Computed values

aqueous cleavage of the B-O bond of B(OH)2-OSi(OH)3 (a cluster model of borosilicate glass) by water (helped by acetic acid), 1 M etchant, 3 more waters treated explicitly, associative channel | LC-ωPBE-D3(BJ)/SMD//B3LYP-D4 (remark: this method missed its lab check; in ωB97M-V/SMD it lies below a neighboring minimum, so is no barrier from that side) | free energy of the second transition state (2 hydrogen transfers) with respect to the isolated reactants at 25 °C: 35.5 kJ mol⁻¹
oxidation of the Ge–Ge bond in the germanium cluster model GeF3–GeH3 by HO2⁻ in aqueous solution, 3 additional explicit water molecules, 1 M etchant, stepwise oxidation | ωB97M-V/SMD//B3LYP-D4 (remark: this method missed its lab check; in ωB97M-V/SMD it lies below a neighboring minimum, so is no barrier from that side) | ΔG‡(TS2) with respect to the separated reactants for Ge–O bond formation at 25 °C: -28.8 kJ mol⁻¹ | G(TS4) − G(separated reactants) at 25 °C (TS4 involving 2 H transfers): 8.7 kJ mol⁻¹